| Compound | System | Theory | Remark | Result |
|---|---|---|---|---|
| a-HfO2 (6.7 OH/nm²) | reaction O-H* + HfCl4 → O-HfCl3* + HCl at a full inhibitor layer of phenylphosphonic acid (bound by PhPO3H2 + OH* → PC6H5O3* + H* + H2O; 3.3 per nm²), less one molecule per cell,, 1.19 nm² cell | rev-vdW-DF2//r²SCAN+rVV10 | not checked against measurements; one patch of a glass that a learned potential made | reaction energy from the separated reactants to the separated products -0.43 eV |
| clean TiN(100) | tris(cyclopentadienyl)lanthanum adsorbed on a full inhibitor layer of aniline (bound by aniline → C6H6N* + ½ H2; 4.5 per nm²), less one molecule per cell,, 1.78 nm² cell, gas at 10 Pa | transition-state theory on optB88-vdW//r²SCAN+rVV10 | not checked against measurements; with estimated vibrations | log10 θ_eq of the intact molecule at 250 °C, neglecting reactions -2.9 |
| bare Ru(0001) surface | reaction C5H9O2* + H2 → tBuCOOH + H* at a full inhibitor layer of pivalic acid (bound by tBuCOOH → C5H9O2* + ½ H2; 3.8 per nm²), 1.57 nm² cell | optB88-vdW//r²SCAN+rVV10 | r2SCAN+rVV10 missed its lab check on layers' densities and losses | TS energy relative to separated reactants 0.27 eV; ΔE_rxn (separated reactants → adsorbed products) -0.14 eV; reaction energy from the separated reactants to the separated products 0.96 eV; ΔE_des (gaseous product) 1.10 eV |
| a-SiO2 (4.1 OH/nm²) | reaction O-[C3H9Si]* + Ir(MeCp)(chd) → O-Ir(chd)* + [C3H9Si]MeCp (Ir(MeCp)(chd) = (1,3-cyclohexadiene)(methylcyclopentadienyl)iridium) at a full inhibitor layer of (dimethylamino)trimethylsilane (bound by SiMe3(NMe2) + H* → SiC3H9* + C2H7N; 2.8 per nm²), 1.45 nm² cell, gas at 10 Pa | transition-state theory on optB88-vdW//r²SCAN+rVV10 | not checked against measurements; from a constrained structure, not a true saddle; one patch of a glass that a learned potential made; the slab has a lower form; with estimated vibrations | log k (base 10, k in s⁻¹) for the surface reaction from the adsorbed state at 250 °C -29.6 |
| bare W(110) surface | reaction Ru(acac)3 → Ru(acac)2* + acac* (Ru(acac)3 = tris(acetylacetonato)ruthenium), 1.48 nm² cell | r²SCAN+rVV10 | this method missed its lab check on barriers; a higher saddle may lie on the way; a lower path may exist; a structure isn't fully relaxed; crowded by its periodic images; the adsorbed molecule has a nearly broken bond | activation barrier relative to the adsorbed state 1.67 eV |